Computed values

| crystal | space group | system | theory | remark | result |
|---|---|---|---|---|---|
| Pd2PtB2 | C2 | - | HSE06 hybrid DFT | - | density of states N(E) averaged over approximately EF ± 0.4 eV 0.113 states/eV per atom; alloy formation enthalpy from the R3̄c parent compounds Pt₃B₂ and Pd₃B₂ -20.37 meV/atom |
| CuIn₄Pt₂ | R3̄m | (101̄1) facet, 7.4 Å thick film | DFT (PBEsol) | - | E_vac − EF 4.15 eV |
| RhSnY₂ | P2₁/m | (100) facet, 11.6 Å thick film | HISS | - | E_vac − EF 3.91 eV |
| GeNi₃PdSi₃ | R3 | neutral Pd antisite on the Ni site (PdNi), supercell size: 32 atoms, reference: pure elements | WC | doubtful: it includes the strain energy of another functional's geometry | formation energy 0.19 eV |
| Hf₂O₆Ti | P4₂/mnm | (001) facet, 18.7 Å thick film | r2SCAN+D3(BJ) | - | E_surf 2.35 J/m^2 |
| WZ gallium(III) arsenide | - | substitutional Pd on the Ga site (PdGa), 1 in every 18 substituted | DFT (PBEsol) | doubtful | ΔE_sub 1.50 eV |
| AlIn₂P₃ | Cmc2₁ | - | r2SCAN+rVV10 | - | computed Eg 1.73 eV |
| AgMg₂Sr | Cmcm | (001) facet, 4.2 Å thick film | DFT (PBEsol) | - | density of states N(E) averaged over approximately EF ± 0.2 eV 0.706 states/eV per atom |
| PdAuSb4 | P4/mmm | - | DFT (PBEsol) | - | bulk modulus K 92 GPa |
| BNb₂Ru₆ | Fm3̄m | substitutional Ti on the Nb site (TiNb), 1 in every 8 substituted | PET-OMat-S (machine-learned potential) | - | ΔE_sub -0.19 eV |
| IK₂LaO₆ | Fm3̄m | - | r2SCAN meta-GGA | - | ΔHf -1.88 eV per atom |
| AlGeTa₆ | Pm3̄ | substitutional Sb on the Ge site (SbGe), 1 in every 4 substituted | r2SCAN meta-GGA | - | ΔE_sub 0.14 eV |
| Ag3Al5 | P1 | neutral Al vacancy (site 5 of 5), 32-atom cell, Ag-rich | DFT (PBEsol) | - | formation energy 0.99 eV |
| BaIrO₄Sr | Cmcm | - | r2SCAN meta-GGA | - | mass density 7.755 g/cm^3; mean nearest-neighbor separation 2.171 Å; a 5.624 Å; b-axis length 13.02 Å; unit-cell edge length c 5.629 Å; average distance between Ba and its 9 nearest neighbours 2.769 Å |
| AgNiPt₂ | P4/mmm | - | DFT (PBEsol) | - | a 2.733 Å; unit-cell edge length c 7.647 Å; mass density 16.18 g/cm^3; mean nearest-neighbor separation 2.616 Å; minimum distance between any two atoms 2.577 Å |
| Ca₂IrRuSn₄ | Amm2 | substitutional Hf on the Ca site (HfCa) (next to 3 Ir and 10 Sn), 1 in every 8 substituted | DFT-LDA | - | density of states N(E) averaged over approximately EF ± 0.4 eV 0.470 states/eV per atom |
| Hf2TaNbGe2 | Immm | (100) surface, 5.7 Å film | PET-MAD-S 1.6 (machine-learned potential) | - | E_surf 2.43 J/m^2 |
| Ga4As2PBi | P-42m | - | PET-OMat-S+D3(BJ) (machine-learned potential) | - | V/N 24.3 Å³/atom |
| Al₃As₆Ga₂In | Pmm2 | neutral As vacancy (VAs) (next to 2 Ga and 2 In), supercell size: 24 atoms, reference: pure elements | HSE06 hybrid DFT | doubtful: it includes the strain energy of another functional's geometry | formation energy 3.00 eV |
| O₅VW | P1 | - | SCAN+rVV10 | - | largest single-site spin moment (m_max) 0.933 μB |
| AuKSe | Cmcm | substitutional Zn on the Au site (ZnAu), 1 in every 8 substituted | optB88-vdW | doubtful: it includes the strain energy of another functional's geometry | ΔE_sub 1.09 eV |
| Co₃Cu | R3̄m | (112̄0) facet, 3.7 Å thick film | HSE06 hybrid DFT | doubtful: the cells may be in different spin or electronic states, so their differences needn't come from the stated change | E_vac − EF 4.09 eV |
| HgZn4S3Te2 | Cm | (010) surface, 8.1 Å film | HSE06 hybrid DFT | - | mean nearest-neighbor separation 2.384 Å; z_max − z_min of the slab's atomic positions 6.956 Å; minimum distance between any two atoms 2.270 Å |
| diindium selenide | Cmcm | (001) facet, 15.0 Å thick film | HSE06 hybrid DFT | doubtful: it includes the strain energy of another functional's geometry | E_surf 0.14 J/m^2 |